Calculated properties

1. Hg₂TeS (I4̄2d): HSE06 calculated band gap 0.00 eV
2. Hf-Zr-Al compound HfZr₂Al (P4/mmm): r2SCAN calculated band gap 0.00 eV
3. Mg3HfNi8 (R3m): r2SCAN calculated band gap 0.00 eV
4. Cs₄RhO₅ (cesium rhodium oxide) (I4): HSE06 calculated band gap 2.12 eV